Simulation summary

According to DFT (PBE), NiCo2Fe3 (#123) has a net moment of 2.05 μB per atom.
According to DFT (r2SCAN), Cr2As (#129) ((001)-plane biaxial strain: +1%) (remark: doubtful) has a net moment of 0.00 μB per atom.